1. TiO₂ (structure type: anatase), (101) film at -1% biaxial strain, space group C2/m, the ideal anatase cell's axes, single domain at 0 K and fixed strain: LDA (remark: the same calculation in r2SCAN+rVV10 missed its lab check) Tr(ε_static)/3 43.0, total (electronic + ionic) out-of-plane dielectric constant 55.0, εs along a 57.1, static dielectric constant along b 45.4, static relative permittivity along the c axis 26.6
2. charge-compensated Sc-doped tetragonal HfO₂ (P42/nmc) with Sc on 6.25% of cation sites and vacancies on 1.56% of O sites, clamped to the polar phase's (001) plane at -2% biaxial strain, in its own lowest orientation, one quasi-random Hf30Sc2O63 cell: LDA (remark: the same calculation in r2SCAN+rVV10 missed its lab check) direction-averaged clamped-strain static permittivity 37.9, static κ normal to the film at fixed strain, in-plane fourfold axis 52.1, smallest principal value of εr^S (static) 19.3, intermediate principal value of the clamped static dielectric tensor 41.4, highest principal component of the static clamped-strain permittivity 53.1